Computed values

m-hafnium(IV) oxide, Zr–F complex (ZrHf–FO), q = -1, 3-fold coordinated O site, host O–Hf bond lengths 2.04–2.14 Å by r2SCAN meta-GGA (remark: such values missed their lab check) → initial-state O 1s binding-energy shift from the perfect crystal (one atom 3.3 Å from the defect's centre) -0.04 eV, initial-state O 1s binding-energy shift from the perfect crystal (one atom 3.5 Å from the defect's centre) 0.04 eV, initial-state O 1s binding-energy shift from the perfect crystal (one atom 4.7 Å from the defect's centre) -0.31 eV, initial-state O 1s binding-energy shift from the perfect crystal (one atom 5.2 Å from the defect's centre) -0.31 eV, initial-state O 1s binding-energy shift from the perfect crystal (one atom 6.2 Å from the defect's centre) -0.32 eV